{"formula": "TlAu2PO4", "sg": "I-42m", "xc": "r2SCAN meta-GGA", "ρ [g/cc]": 9.599, "nearest-neighbor distance averaged over all atoms [Å]": 1.931, "a-axis lattice constant [Å]": 5.820, "lattice constant c [Å]": 7.081, "average distance from the Tl site to its 18 nearest neighbors [Å]": 3.223}
{"formula": "NpNi₂Pb₂", "sg": "I4/mmm, No. 139", "xc": "DFT (PBEsol)", "ρ [g/cc]": 12.39, "nearest-neighbor distance averaged over all atoms [Å]": 2.699, "a-axis lattice constant [Å]": 4.400, "lattice constant c [Å]": 10.64, "average distance from the Pb site to its 5 nearest neighbors [Å]": 2.589}
{"formula": "NbTiPt2S8", "sg": "C2/m", "xc": "r2SCAN+rVV10", "ρ [g/cc]": 5.619, "nearest-neighbor distance averaged over all atoms [Å]": 2.415, "a-axis lattice constant [Å]": 23.09, "unit cell dimension b [Å]": 3.471, "lattice constant c [Å]": 6.015, "lattice angle β of the conventional cell [degrees]": 105.1}
{"formula": "Ca₂LuAu₇P₃", "sg": "I4̄m2, No. 119", "xc": "DFT (PBEsol)", "ρ [g/cc]": 11.45, "nearest-neighbor distance averaged over all atoms [Å]": 2.643, "a-axis lattice constant [Å]": 4.214, "lattice constant c [Å]": 28.21, "avg. 1NN shell distance (Au site) [Å]": 2.714}
{"formula": "Pb₅MgSe₃Te₃", "sg": "P3m1, No. 156", "xc": "HSE06 hybrid DFT", "ρ [g/cc]": 7.673, "nearest-neighbor distance averaged over all atoms [Å]": 3.083, "a-axis lattice constant [Å]": 4.395, "lattice constant c [Å]": 21.73, "average distance from the Mg site to its 6 nearest neighbors [Å]": 2.892}
{"formula": "ScAl₃BN₅", "sg": "R3m, No. 160", "xc": "HSE06 hybrid DFT", "ρ [g/cc]": 3.346, "nearest-neighbor distance averaged over all atoms [Å]": 1.810, "a-axis lattice constant [Å]": 3.064, "lattice constant c [Å]": 37.86, "average distance from the Sc site to its 4 nearest neighbors [Å]": 2.025}
{"formula": "CaUSi₄", "sg": "Cm, No. 8", "xc": "DFT (PBEsol)", "remark": "not the ground state", "ρ [g/cc]": 5.886, "nearest-neighbor distance averaged over all atoms [Å]": 2.537, "a-axis lattice constant [Å]": 7.925, "unit cell dimension b [Å]": 7.905, "lattice constant c [Å]": 14.59, "lattice angle β of the conventional cell [degrees]": 105.5}
{"formula": "Zn₄Pb₃SiAs₈", "sg": "C2, No. 5", "xc": "r2SCAN meta-GGA", "ρ [g/cc]": 6.193, "nearest-neighbor distance averaged over all atoms [Å]": 2.460, "a-axis lattice constant [Å]": 8.281, "unit cell dimension b [Å]": 11.78, "lattice constant c [Å]": 8.307, "lattice angle β of the conventional cell [degrees]": 90.19}